the Si-terminated tetragonal MoSi2(112) surface with one Si atom at 2.5 Å depth replaced by Sn was studied in r²SCAN+rVV10 on rescaled rev-vdW-DF2 geometries (remark: the same calculation in rev-vdW-DF2 missed its lab check on pure metals), where its substitution energy referenced to solid α-Sn and solid Si equals 2.26 eV and its impurity segregation energy, E(this site) − E(same site type 4.4 Å deep) equals 0.37 eV.
the In_Ir defect 0.8 Å beneath the Si-terminated (011) surface of IrSi (off-site relaxation of In, indices for a cell with b < a < c) was studied in r²SCAN+rVV10 on rescaled rev-vdW-DF2 geometries (remark: the same calculation in rev-vdW-DF2 missed its lab check on pure metals), where its substitution energy of In for Ir (In referenced to gas-phase InH3 minus 3/2 H2, Ir to solid Ir) equals -1.54 eV.
Within rev-vdW-DF2, the W(110) slab with a single Ge-for-W substitution at 2.2 Å depth (remark: this method missed its lab check on pure metals) is found to have an E_sub (Ge replacing W, solid Ge and W as references) of 1.30 eV and an impurity segregation energy, E(this site) − E(same site type 4.4 Å deep) of 0.17 eV.
Hf in place of one Si atom 3.1 Å below the Ni-terminated δ-Ni2Si(100) surface (axes b < a < c) was studied in RPBE on rescaled rev-vdW-DF2 geometries (remark: the same calculation in rev-vdW-DF2 missed its lab check on pure metals; the clean slab may be magnetic; metastable, as a structure with a displaced host atom lies lower), where its E_sub (Hf replacing Si, solid Hf and Si as references) equals 0.94 eV.